Formula  Case  Functional  Remark  Result
AlN  tin incorporated on the aluminum sublattice (Sn_Al), μ_tot(q = 0) = 1 μB, μ_tot(q = -1) = 0 μB  r²SCAN + one-dimensional multiphonon theory with HSE06 coupling  one charge is never the lowest (negative U); near or past the s-wave limit, so it only shows fast capture; such values missed their lab check badly, and real capture can be far faster  direct MPE electron capture cross section at room temperature (initial charge 0) 1.8e-13 cm²
Mo(NH3) on Mo/N-terminated β-Mo2N(001)  -  rev-vdW-DF2  this method missed its lab check  formation energy with respect to solid Mo and gas-phase NH3 0.62 eV
H_i in a-InGaZnO4  168-atom supercell, sample 8  HISS + transition-state theory with r²SCAN prefactors  a learned potential made the glass; the activation energy is too high, to judge by measurements; corrected for the glass's own relaxation  activation energy for defect diffusion (charge +1, 100–400 °C) 1.42 eV; log D_0 (base 10, D_0 in cm²/s) from the Arrhenius relation D = D_0 exp(-E_a/kT), q = +1, 100 to 400 °C -1.6
gas-phase reaction GeHEt3 → GeHEt2 + Et  -  a collision-limit estimate on ωB97M-V//PBE0-D3(BJ)  not checked against measurements  upper-bound log10 k(p→∞) at 200 °C, with k in s⁻¹ -14.2; upper-bound log10 k(p→∞) at 300 °C, with k in s⁻¹ -8.2; upper-bound log10 k(p→∞) at 400 °C, with k in s⁻¹ -3.9
XeF2/Ge(100)-p(2×2), clean surface with buckled dimers  coverage 0.78 per nm², reacted: split into Xe (unbound) and 2 × F (on Ge), 2 Xe-F bonds opened  r²SCAN+rVV10  -  shortest bond from adsorbate F to surface Ge 1.76 Å
amorphous SiO2 with 4.1 OH per nm²  reaction O-[C3H9Si]* + InMe3 → O-InMe2* + [C3H9Si]Me (InMe3 = trimethylindium) at a full inhibitor layer of (dimethylamino)trimethylsilane (bound by SiMe3(NMe2) + H* → SiC3H9* + C2H7N; 2.8 per nm²), less one molecule per cell,, 1.45 nm² cell  r²SCAN+rVV10  one patch of a glass that a learned potential made; the slab has a lower form  Bader charge of the reacting O atom at the transition state -1.60 e; Bader charge of the reacting Si atom at the transition state 2.94 e; Bader charge of the reacting In atom at the transition state 1.41 e; Bader charge of the reacting C atom at the transition state -0.65 e
rutile-type TiO2 with 1 substitutional Mg on the Ti sublattice and 1 vacancy on the O sublattice per 8-formula-unit cell  +2% biaxially strained (110) film, most favorable arrangement found, P1 structure, a ≤ b in the ideal rutile setting  LDA  not checked against measurements; for one orientation of the dopants; undoped rutile TiO2 comes out much too soft; includes local shifts around the defects  site-averaged Ti polar displacement δ_a 0.022 Å; mean Ti polar displacement ⟨u_b⟩ 0.039 Å; mean polar displacement Δ_Ti along c 0.095 Å
gaseous Ir(EtCp)(C2H4)2  name: (ethylcyclopentadienyl)bis(ethylene)iridium  r²SCAN-D4//ωB97X-D3(BJ)  not checked against measurements  VIE 7.24 eV; adiabatic ionisation energy 6.77 eV